First-principles data

| crystal | system | theory | remark | log10 of the Mo(110)/SiO2 uptake rate ratio at 150 °C | log10 of the Mo(110)/SiO2 uptake rate ratio at 250 °C | log10 of the Mo(110)/SiO2 uptake rate ratio at 350 °C |
|---|---|---|---|---|---|---|
| pristine Mo(110) compared to a-SiO2 with a surface OH density of 4.1 per nm² | initial uptake of bis(tert-butylimido)bis(dimethylamido)molybdenum after the inhibitor 3-hexyne (100 Pa; a layer with a one-molecule gap in each cell wherever it stays), precursor at 10 Pa | transition-state theory on rev-vdW-DF2//r²SCAN+rVV10 (no better than guessing on published processes) | this method missed its lab check on sticking probabilities; first steps on ideal surfaces, not a film's selectivity; one patch of a glass that a learned potential made; the slab has a lower form; this approach missed its lab check on selectivity; uptake on Mo(110) is rough; uptake on SiO2 may be too high | -37.3 | -32.4 | -29.0 |